LaY3O6 in C2, #5 | r2SCAN + SOC | valence spin splitting: 16 meV | conduction spin splitting: 0.00 meV